Calculated properties

At the r²SCAN level, CuZnSn4O10 (Amm2) shows a reciprocal of the direction-averaged inverse hole effective mass of 3.725 m₀ and a largest local spin magnetic moment μ_spin of 0.680 Bohr magnetons.

At the PET-OMAD-S (machine-learned potential) level, InB3Sb4 (Pmm2) shows an elastic-constant Debye temperature T_D of 329.1 K.

At the GGA-PBEsol level, HfNbCN (R3m) (+4.5% biaxial strain in the (0001) plane, other dimensions held) shows an average distance from each atom to its closest neighbor of 2.293 Å, a minimum first-shell distance around C of 2.271 Å and a maximum first-shell bond length around carbon of 2.306 Å.

According to GGA-PBEsol, Sc2In3Ga3O12 (R3) (using the Sc2Al3In3O12 cell parameters) has a computed direct band gap of 2.882 eV.

At the r²SCAN level, GdTaO4 (P2/c) shows a largest local spin magnetic moment μ_spin of 6.871 Bohr magnetons.

According to HSE, KSn2Cl5 (I4/mcm) (at 1 gigapascals) has a computed direct band gap of 3.932 eV.

According to GGA-PBEsol, a sheet of RuPO3 (remark: doubtful) has a work function φ of 5.19 eV.

According to GGA-PBEsol, Fe9AuSn2 (Cmmm) has a computed E_gap of 0.00 eV.

At the MACE-MPA-0 (machine-learned potential) level, Co2NiSi6 (P-3m1) (biaxially strained by +1.2% in the (11-20) plane) shows a volume per atom of 13.3 Å³/atom.

According to PET-OMat-S (machine-learned potential), PtCoNiSi6 (I4mm) has a volume per atom of 14.1 Å³/atom.

According to GGA-PBE, CdMn2SiO6 (P-3m1) (remark: not the ground state) has a magnetic moment per atom of 0.80 Bohr magnetons per atom.

At the GGA-PBEsol level, Cu3Au-type ZnPt3 shows an average distance from each atom to its closest neighbor of 2.740 Å, an a of 3.876 Å and a mean Zn-site bond distance (CN = 12) of 2.740 Å. As measured, it has a = 3.89 Å (L1_2, stable below about 800 C).

At the r²SCAN level, Hg4SSeTe2 (P3m1) (uniaxially strained by +2.4% along [0001]) shows a volume per atom of 32.0 Å³/atom.

According to PW91, NiAs-type nickel(II) telluride (P6_3/mmc) (remark: without LO-TO splitting) has a highest Γ-point phonon frequency of 185 1/cm.

At the PW91 level, InCuO (Cmme) shows a volume per atom of 18.0 Å³/atom.

At the PET-OMAD-S (machine-learned potential) level, Ga6PAs5 (P3m1) shows a min. optical phonon freq. at Γ (imag. as negative) of 36.55 1/cm.